Formula & Space group & Functional & Remark & Lowest optical phonon at the zone centre (negative if imaginary) [cm⁻¹] \\
\hline
orthorhombic BaSrBi & Imm2 & PET-MAD-S 1.6 (machine-learned potential) & - & 40.08 \\
Mg3ZnIn2 & P-62m & r2SCAN & - & 69.00 \\
monoclinic CoAg2Cu & C2/m & PBEsol & - & 101.6 \\
orthorhombic MnVO4 & Cmmm & MACE-MPA-0 (machine-learned potential) & - & -233.1 \\
Sr2HfTiO6 & I4/m & SevenNet-0 (machine-learned potential) & - & -52.14 \\
monoclinic TiTaGe2Si2 & C2 & PET-OMAD-S (machine-learned potential) & - & 132.1 \\
monoclinic ordered MgSe0.75Te0.25 & Cm & SevenNet-l3i5+D3(BJ) (machine-learned potential) & - & 45.56 \\
Ag2CuSn & P21/m & PET-MAD-S 1.6 (machine-learned potential) & - & 62.21 \\
AgCuSnSe3 & Cm & PET-MAD-S 1.6 (machine-learned potential) & - & 32.16 \\
triclinic MnS2 (manganese disulfide) & P-1 & PET-OMat-S+D3(BJ) (machine-learned potential) & - & 161.8 \\
orthorhombic Mo2Re & Fmmm & vdW-DF-cx & - & 106.7 \\
rhombohedral ordered InTe0.5Se0.5 & R3m & PBE+D4 & - & 35.26 \\
rhombohedral Ga3B2As4Sb & R3m & MACE-MPA-0+D3(BJ) (machine-learned potential) & - & 32.07 \\
tetragonal Ni3Zn2Al & P4/mmm & MACE-MPA-0 (machine-learned potential) & - & 114.4 \\
RuCuAl4 & I422 & MACE-MPA-0 (machine-learned potential) & - & 143.4 \\
orthorhombic CoNi2Al2 & Imm2 & EAM (force field) & doubtful: it relaxed to a cell whose proportions differ from the given one's by over 8% & 151.8 \\
orthorhombic ordered In0.6Al0.4As & Imm2 & PET-OMAD-S (machine-learned potential) & - & 44.69 \\
monoclinic PtNi4 & C2/m & MACE-MPA-0 (machine-learned potential) & - & 113.1 \\
monoclinic ordered Bi2S0.5Se1.5Te & C2/m & PET-MAD-S 1.6+D3(BJ) (machine-learned potential) & - & 37.25 \\
rhombohedral ordered Ga0.5Al0.5P0.5Sb0.5 & R3m & PET-OMat-S (machine-learned potential) & - & 54.88 \\
orthorhombic TiNiSi2 & Pmmn & PET-OMat-S (machine-learned potential) & - & 128.3 \\
tetragonal HfZr2CN2 & I4mm & SevenNet-0 (machine-learned potential) & - & 103.6 \\
monoclinic AgCu4Al5 & Cm & SevenNet-0 (machine-learned potential) & - & 63.28 \\
rhombohedral GeBi2Te4 & R3m & LDA & - & 38.04 \\
hexagonal Hf3As2S3 & P-62m & PBE & - & 67.39 \\
rhombohedral ordered In0.4Al0.6P0.4As0.6 & R3m & PBEsol & - & 36.19 \\
monoclinic ordered GeS0.2Te0.8 & Cm & PBEsol & - & 41.33 \\
orthorhombic FePtNi2 & Imma & EAM (force field) & - & 72.91 \\
monoclinic ordered CuIn0.5Al0.5O2 & C2/m & MACE-MPA-0+D3(BJ) (machine-learned potential) & - & 82.02 \\
monoclinic RuNiGe2 & P2_1 & MACE-MPA-0 (machine-learned potential) & - & 98.54 \\
ScInN2 & P4/mmm & PET-MAD-S 1.6 (machine-learned potential) & - & 169.8 \\
rhombohedral BiSbSeTe2 & R3m & PBEsol+D3(BJ) & - & 56.58 \\